DFT results

Calculations on Zr2Pt9Ag [P4/mmm] with DFT (r2SCAN) yield a resistivity times mean free path along worst axis of 15.9 ×10⁻¹⁶ Ω m².
With r²SCAN+rVV10, we obtain for Sr2MnInSe5 [Cmc21] a resistivity times mean free path along worst axis of 109 ×10⁻¹⁶ Ω m² and a spin polarisation of current of 100 %.
With DFT (r2SCAN), we obtain for MnPdZn2 [I4/mmm] a resistivity times mean free path along worst axis of 15.9 ×10⁻¹⁶ Ω m².
With r²SCAN+rVV10, we obtain for LaY2Se4 [Cmcm] a resistivity times mean free path along worst axis of 109 ×10⁻¹⁶ Ω m².
Calculations on CaZn8 [I4/mmm] with DFT (r2SCAN) yield a resistivity times mean free path along worst axis of 13.9 ×10⁻¹⁶ Ω m².
Calculations on Pd8Ga2B [C2/m] with DFT (r2SCAN) yield a resistivity times mean free path along worst axis of 15.4 ×10⁻¹⁶ Ω m².
With DFT (r2SCAN), we obtain for Mn10Ge3Si3 [P-62m] a resistivity times mean free path along worst axis of 27.2 ×10⁻¹⁶ Ω m² and a spin polarisation of current of 63 %.
Calculations on Y2PdPt4Ga3 [P-4m2] with DFT (r2SCAN) yield a resistivity times mean free path along worst axis of 28.7 ×10⁻¹⁶ Ω m².
Calculations on Ba2DyCu3O7 [Pmmm] with DFT (r2SCAN) yield a resistivity times mean free path along worst axis of 649 ×10⁻¹⁶ Ω m².
Calculations on Ca3GaAlGe2 [Imm2] with DFT (r2SCAN) yield a resistivity times mean free path along worst axis of 242 ×10⁻¹⁶ Ω m².
With DFT (r2SCAN), we obtain for Zn7In6 [R-3m] a resistivity times mean free path along worst axis of 14.3 ×10⁻¹⁶ Ω m².
With r²SCAN+rVV10, we obtain for CaZrSb [P4/nmm] a resistivity times mean free path along worst axis of 792 ×10⁻¹⁶ Ω m².